Ge4Se3Te in Pm, +0.8% uniaxial strain along [010]; r2SCAN+rVV10; directional harmonic mean hole mass ⟨1/mh*⟩⁻¹: 0.355 m0; strain-induced change in total energy: 0.303 meV atom⁻¹; axial stress under uniaxial loading (tensile positive): 0.404 GPa
trigonal F₆IrNaRb in P312; HISS (remark: doubtful); directional harmonic mean hole mass ⟨1/mh*⟩⁻¹: 8.914 m0
CClN in P4/nmm; r2SCAN+rVV10 (remark: doubtful); directional harmonic mean hole mass ⟨1/mh*⟩⁻¹: 4.119 m0
orthorhombic Au₂Se₄SiZn in Pmn2₁, uniaxial [001] strain of -3%; PBEsol (remark: doubtful); directional harmonic mean hole mass ⟨1/mh*⟩⁻¹: 0.581 m0
orthorhombic HgPbSe₂ in Pmc2₁; MN15-L; directional harmonic mean hole mass ⟨1/mh*⟩⁻¹: 0.586 m0
monoclinic CdHgPbS₄Zn in Cm; HSE06 (remark: doubtful); directional harmonic mean hole mass ⟨1/mh*⟩⁻¹: 1.353 m0
rhombohedral CuF₆Rb in R-3; PBEsol+D3(BJ) (remark: doubtful); directional harmonic mean hole mass ⟨1/mh*⟩⁻¹: 8.359 m0
chalcopyrite CdSnP2 in I-42d; PBEsol; directional harmonic mean hole mass ⟨1/mh*⟩⁻¹: 0.088 m0
rhombohedral Ca₃In₄O₉ in R32; EV93 (remark: doubtful); directional harmonic mean hole mass ⟨1/mh*⟩⁻¹: 1.742 m0
monoclinic C₃HgN₆Sn₂ in C2/m; r²SCAN; directional harmonic mean hole mass ⟨1/mh*⟩⁻¹: 0.901 m0
monoclinic C₁₀H₈N₂ in P2₁/c, 3 GPa; r2SCAN+D3(BJ); directional harmonic mean hole mass ⟨1/mh*⟩⁻¹: 2.442 m0
tetragonal Cu₂O₄Sr in I4₁/a, [110], [001] shear strain component = +3.6%; r²SCAN (remark: doubtful: two programs disagree under PBEsol); directional harmonic mean hole mass ⟨1/mh*⟩⁻¹: 5.301 m0